| Crystal | Case | Method | Mn 3d contribution to the orbital from which the electron is removed in vertical ionisation [%] | O 2p contribution to the orbital from which the electron is removed in vertical ionisation [%] | C 2p contribution to the orbital from which the electron is removed in vertical ionisation [%] | RMS radius of the orbital vacated by vertical ionization [Å] |
|---|---|---|---|---|---|---|
| gaseous MnEt(CO)5 | name: pentacarbonyl(ethyl)manganese | ωB97M-V//ωB97X-D3(BJ) | 75 | 13 | 10 | 1.5 |